Calculated properties

Formula	System	Method	q_Bader of the reacting Ru atom at the transition state [e]	q_Bader of the reacting Hf atom at the transition state [e]
Ru(0001)-(2×2)-O (0.25 ML, hcp sites)	reaction [C6H5N]* + Hf(NMe2)4 → NMe2* + [C6H5N]Hf(NMe2)3 (Hf(NMe2)4 = tetrakis(dimethylamido)hafnium) at a full inhibitor layer of aniline (bound by aniline → C6H6N* + ½ H2; 4.0 per nm²), less one molecule per cell,, in-plane cell area 1.76 nm²	r²SCAN+rVV10	0.41	2.50